Formula & Symmetry & System & Method & Result \\
\hline
LaSc$_{2}$N & R$\bar{3}$m & lattice parameters set to YSc$_{2}$N values & DFT-PBEsol & nearest-neighbor distance averaged over all atoms 2.473 Å; ⟨d$_{NN}$⟩ (La site, 12-fold coordination) 3.384 Å \\
Cd2Hg2ZnS5 & R3m & -0.75% biaxial strain in the (0001) plane & Stillinger-Weber (force field) & strain energy E$_s$ 1.138 meV/atom; mean biaxial stress (tension positive) -1.032 GPa \\